Measurements on LuMnO3 (P63cm) find an ordered moment of 3.7 μB (hexagonal YMnO3 type, for Mn, neutron diffraction).
Task: estimate the optB88-vdW result for LuMnO$_3$ (space group P6$_3$cm).
Answer: site-resolved spin magnetic moment of Mn 3.04 μ_B

Q: What does RPBE give for L12 Zr$_3$Al?
A: The formation energy per atom is -0.29 eV/atom.